DFT results

Compound & Space group & System & Method & Surface energy per unit area [J m-2] \\
\hline
WCr & Imma & (001) surface, 8.5 Å film & PET-OMat-S (machine-learned potential) & 3.1 \\